DFT results

L12 Pt3Sn (space group Pm-3m) by r2SCAN => ρ 17.92 g/cm3, signed distance to the hull of all other phases (positive above) -48 meV per atom, cohesive energy 5.47 eV/atom, DOS at the Fermi level 0.30 per eV per atom